Calculated properties

| Compound | System | Functional | Remark | Initial-state Ga 1s binding-energy shift (relative to its element's mean in the defect-free film) [eV] | Initial-state Ga 1s binding-energy shift (relative to the same atom without the defect) [eV] |
|---|---|---|---|---|---|
| InGaZnO4 (amorphous, quench rate = 3 K/ps) | Ga atom (with a share of the trapped electrons; neighbours O at 1.86, 1.89 and 1.92 Å; nearest metal Zn at 2.69 Å; 1.62 Å from the defect) at an O vacancy (charge 0; the missing O was bonded to 1 Ga and 3 Zn; nearest metals Ga at 1.6 Å, Zn at 1.8 Å, Zn at 1.8 Å, Zn at 3.1 Å and Ga at 3.4 Å) | r²SCAN | not checked against measurements; a learned potential made the glass; with the core hole its sign may differ | 0.03 | 0.28 |